Computed values

r2SCAN-D4//PBE0-D3(BJ) run on gas-phase reaction Mo(NEtMe)6 → Mo(NHMe)(NEtMe)5 + C2H4 (remark: not checked against measurements) finished: ΔH_298K for the reaction = 70.6 kJ/mol